Computed values

* bare Ru(0001), reaction CoCp(CO)2 → C7H4CoO2* + H* (by C-H scission; CoCp(CO)2 = dicarbonyl(cyclopentadienyl)cobalt), 1.01 nm² cell: r²SCAN+rVV10 Bader charge of the reacting Ru atom at the transition state 0.07 e, Bader charge of the reacting C atom at the transition state -0.23 e, Bader charge of the reacting H atom at the transition state 0.00 e